HISS gives a nitrogen dopant on an oxygen site in Ba2LaRuO6 (R-3) (1 of 18 replaced) (remark: not the ground state) a calculated largest spacing between adjacent energy levels near the Fermi level of 2.518 eV, a calculated E_gap (HOMO-LUMO) of 2.518 eV, a net magnetic moment of the simulation cell (spin only) of 6 Bohr magnetons and a largest atomic spin magnetic moment of 2.011 Bohr magnetons. MACE-MPA-0 (machine-learned potential) predicts that a boron dopant on a carbon site in Hf2CN (R3m) (1 of 7 replaced) has a ΔE_sub of 1.5 eV. GGA-PBEsol gives W substituting for Ni in L12 MnNi3 (Pm-3m) (1 in 24) a D(E) averaged from about 0.4 eV below to about 0.4 eV above EF of 1.043 states/eV per atom, a spin polarization near the Fermi level of 12.38 % and a largest atomic spin magnetic moment of 3.097 Bohr magnetons. HSE predicts that a silicon dopant on a gallium site (site 5 of 6) in In2Ga6P7As (R3m) (1 of 18 replaced) has a calculated E_gap (HOMO-LUMO) of 0.000 eV. BEEF-vdW gives a tin dopant on an indium site in Gd3InO6 (Cmc2_1) (1 of 4 replaced) a largest atomic spin magnetic moment of 6.758 Bohr magnetons. MACE-MPA-0 (machine-learned potential) gives a neutral cobalt monovacancy in NbCoTe2 (P3m1) (36-atom supercell, elemental reference states) (remark: doubtful: it includes the strain energy of another functional's geometry) an E_form of 0.2 eV. HSE gives the (010) surface of Y6Au5Sn (Cmmm) (22.8 Å slab) a calculated energy gap of 0.0 eV. HSE predicts that a gallium dopant on a tin site (site 1 of 4) in Pb4Sn4S7Se (Pm) (1 of 8 replaced) has a calculated E_gap (HOMO-LUMO) of 0.000 eV. GGA-PBEsol gives a lithium dopant on a magnesium site in MgYAu2 (P6_3/mmc) (1 of 8 replaced) a ΔE_sub of 0.3 eV. GGA-PBEsol predicts that Ti2Cr2C3 (C2/m) has a formation energy of -0.6 eV/atom. DFT-LDA predicts that a lutetium dopant on a lanthanum site in CsLaSTe (R3m) (1 of 13 replaced) (remark: doubtful: it includes the strain energy of another functional's geometry) has a ΔE_sub of 0.6 eV. vdW-DF2 gives the (11-20) surface of PbSnTe2 (R3m) (8.8 Å slab) an E_vac − E_CBM of 4.1 eV.